{"compound": "MoWS2Te2", "space_group": "P21/m, no. 11", "system": "Bi_{Mo} center, 1 in 4", "method": "vdW-DF3-opt2", "remark": "doubtful: it includes the strain energy of another functional's geometry", "energy of substitution [eV]": 3.40}
{"compound": "Pt2Si", "space_group": "P31m, no. 157", "system": "Co_{Pt} center (4-fold site), 1 in 18", "method": "SevenNet-l3i5 (machine-learned potential)", "energy of substitution [eV]": -0.03}
{"compound": "ScCuGa2", "space_group": "Cmcm", "system": "Pt substituting for Cu, 1 in 8", "method": "HSE06", "remark": "doubtful: it includes the strain energy of another functional's geometry", "energy of substitution [eV]": -2.08}
{"compound": "cubic perovskite MnCsCl3", "system": "Bi_{Mn} center, 1 in 8", "method": "MS-B86bl", "remark": "doubtful: it includes the strain energy of another functional's geometry", "energy of substitution [eV]": 2.70}